We ran WC on HfSc2In (space group P4/mmm, No. 123) and found that its density of states within about 0.2 eV of the Fermi level is 0.964 states/eV per atom and its mean Fermi velocity is 3.189 10⁵ m/s.
We ran r²SCAN on PdCo2Mn (space group P4mm, No. 99) and found that its density of states within about 0.2 eV of the Fermi level is 0.695 states/eV per atom, its mean Fermi velocity is 3.158 10⁵ m/s, its spin polarisation near the Fermi level is -62.30 % and its largest spin moment on one atom is 3.852 μB.
When Pb3STeSe (space group C2/m, No. 12) is calculated with r²SCAN, the volume is 30.2 Å³/atom.
When thortveitite-type scandium pyrogermanate (space group C2/m, No. 12) is calculated with DD-RSH-CAM, the calculated band gap is 8.12 eV.
We ran GGA-PBEsol on ZnCuAgSiTeSe3 (space group P1, No. 1) and found that its bulk modulus is 62 GPa.
We ran HSE on GaAlMn2LaC (space group P4mm, No. 99) (remark: doubtful) and found that its bulk modulus is 91 GPa.
When Fe4TiS4 (space group I4/m, No. 87) is calculated with r²SCAN (remark: doubtful), the net moment is 1.38 μB/atom.
When WMoBa6O12 (space group R-3, No. 148) is calculated with PBEsol+U, the volume is 18.0 Å³/atom.